Compound	Space group	System	Theory	Result
Be2ZnHgTe4	Pmm2, no. 25	start: r²SCAN	G0W0 from r²SCAN	minimum over k of E_c(k) − E_v(k) in r2SCAN-based G0W0 2.23 eV; E_g,dir − E_g (G0W0 on r2SCAN) 0.00 eV
Os5Zr4Sc (310)	P4/m, no. 83	-	r2SCAN	surface formation energy 2.65 J/m²
ScTiN2	R-3m	-	r2SCAN	calculated density 4.88 g/cm³; ΔE vs. competing phases -1 meV atom⁻¹; energy of cohesion 6.63 eV atom⁻¹
Ag6ZnSi	P-6m2	-	r2SCAN	calculated density 9.30 g/cm³; ΔE vs. competing phases 120 meV atom⁻¹; energy of cohesion 2.81 eV atom⁻¹; D(E_F) 0.30 per eV per atom
Li3BiTe	P4/nmm	-	r²SCAN+rVV10	B_0 32 GPa
CaZr2Ge2B2O12	R-3	temperature: 300	Boltzmann equation in PET-MAD, on a structure that the potential relaxed and DFT didn't	coherence fraction κ_C/κ_L at 300 K (MLIP, BTE) 5.72 %; fraction of the scattering of heat-carrying phonons arising from four-phonon (4ph) processes at 300 K in a Boltzmann transport calculation with a machine learning interatomic potential (MLIP) 3.6 %; cutoff MFP giving half of the total lattice thermal conductivity at 300 K by the BTE with a machine-learned force field 34.1 nm; MLIP lattice thermal conductivity in the a direction at 300 K from the phonon BTE 9.62 W/m-K; κ_lat along the b axis at 300 K from the phonon Boltzmann equation with a machine-learned potential 9.62 W/m-K; lattice thermal conductivity along the c axis at 300 K (BTE, MLIP) 4.44 W/m-K
Mg(OH)Br (magnesium hydroxybromide)	P63mc, no. 186	(20-21) facet	r²SCAN+rVV10	surface formation energy 0.33 J/m²
NiSnO3 (nickel stannate)	R-3, no. 148	-	r²SCAN+rVV10	magnetic moment 0.00 Bohr magnetons per atom
Ca2Cu3Zn14	R-3m	-	r2SCAN	ΔE_f -0.23 eV atom⁻¹
NbSI3	Pna21	-	r²SCAN+D4	magnetic moment 0.00 Bohr magnetons per atom
Lu2PoS2	Immm, no. 71	-	r²SCAN+rVV10	ΔE_f -1.94 eV atom⁻¹
delafossite RhCuO2	R-3m, no. 166	-	r2SCAN	calculated density 7.04 g/cm³; ΔE vs. competing phases -36 meV atom⁻¹; energy of cohesion 4.56 eV atom⁻¹
TlSbTeO6	Imma	-	HSE06	calculated band-gap energy 3.09 eV
PtS	P42/m	-	Boltzmann equation in r²SCAN	anisotropy factor κ_lat(max)/κ_lat(min) at T = 300 K from the BTE with the r2SCAN meta-GGA 1.09; κ_lat along the lowest-conductivity axis (T = 300 K, BTE, r²SCAN) 30.02 W/m-K; mean relative phonon linewidth at 300 K (r2SCAN) 0.1 %; direction-averaged lattice contribution to the thermal conductivity at 300 K from Boltzmann transport theory at the r2SCAN level 31.85 W/m-K
PbCa2H	P4/nmm, no. 129	-	LDA	magnetic moment 0.00 Bohr magnetons per atom
Ga2AsTe	P-3m1, no. 164	carriers: electrons, level: amset-hse06, length: 16, thickness: 5, oxide: 1, gates: 2, supply: 0.7, off: -8	HSE06	electron mobility μ_e in the channel direction 550 cm²/(V s); POP scattering rate for electrons in the channel 12.6 per ps
HgLu2S4	Fd-3m, no. 227	gap: HSE06, wavelength: 589, thickness: 500	r2SCAN	calculated Kane energy at the minimum direct band gap 2.71 eV
V3NiO8	P1, no. 1	-	r²SCAN+U	calculated density 4.12 g/cm³; ΔE vs. competing phases 51 meV atom⁻¹
CsMg5ZnAl5Te14	P1	-	r2SCAN	ΔE vs. competing phases -2 meV atom⁻¹
BiFe2O	I41/amd, no. 141	-	r2SCAN	maximum on-site magnetic moment 2.88 μB; μ_0M_s 0.00 T; magnitude of the spin polarisation P at the Fermi energy 0.00 %; lowest energy among non-FM spin configurations, referenced to FM -88 meV per magnetic atom
BP3O6N2	P1	-	r²SCAN, static, by perturbation theory	static SHG d_max (parallel polarizations) 1.86 pm/V; powder average of the second-order non-linear coefficient d at zero frequency 1.24 pm/V
VGaNa4O4	R-3m, no. 166	wavelength: 633, thickness: 10	r²SCAN+U	plasma energy (minimum over polarisation directions) 0.20 eV; ratio of the two largest principal plasma energies (smaller/larger) 0.92; optical transmission window width above the lowest-energy plasmon 2.14 eV; reflectance at 633 nm 56 %; plasmonic figure of merit −ε′/ε″ at 633 nm 0.00; L* 71
Sn2In4ZnCdAs8 (001)	P-42m, no. 111	-	r²SCAN+rVV10	surface formation energy 0.89 J/m²
Al2PdRh	Fm-3m, no. 225	-	PBEsol	calculated density 8.02 g/cm³; D(E_F) 0.55 per eV per atom